Q: What does TASK give for a Si dangling bond (backed by three C) with N in place of the Si near the interface of SiO2 on the polar faces of 4H-SiC (model 2) (0.8 Å into the 4H-SiC from interface 1, the Si face, (0001), of 4H-SiC against SiO2) (remark: one site in one model; the same calculation in HSE06 missed its lab check)?
A: The ε(+1/0) − E_VBM, 4H-SiC is 0.45 eV and the ε(0/-1) − E_VBM, 4H-SiC is 2.71 eV.

Task: estimate the r2SCAN-D4/SMD//B3LYP-D4 result for the aqueous cleavage of the Si-O bond of SiF3-OSiH3 (a cluster model of SiO2) by OH⁻ (6 further explicit waters, etchant at 1 mol/L, associative path) (remark: this method missed its lab check).
Answer: Gibbs free energy of activation ΔG‡ at 25 °C for the greatest climb from the reactants or any previously reached minimum 42.6 kJ/mol and base-10 logarithm of the per-bond Eyring rate in s⁻¹ at 25 °C and an etchant concentration of 1 mol L⁻¹ 5.3